Simulation summary

compound; space group; system; method; remark; highest-frequency Γ mode without LO–TO splitting [cm-1]
Ni2AgAl4; R-3m; -; EAM (force field); without LO-TO splitting; 261
ordered Cs2Rb0.5K0.5As; #187; -; PET-MAD-S 1.6 (machine-learned potential); without LO-TO splitting; 111
C20H20F6O4PS12; #2; under an applied pressure of 1.5 GPa; rVV10; without LO-TO splitting; 3100
ordered Hg0.75Mg0.25S0.25Te0.75; #160; -; LDA; without LO-TO splitting; 294
intermetallic CaLaAuCd; #216; -; r2SCAN; without LO-TO splitting; 166
iron ruthenium silicide FeRu5Si4; #123; -; PBEsol; "not the ground state; without LO-TO splitting"; 465
LuPt3Ge; P4mm; -; HSE06; without LO-TO splitting; 303
copper niobium oxide CuNbO3; #14; -; MACE-MPA-0+D3(BJ) (machine-learned potential); without LO-TO splitting; 769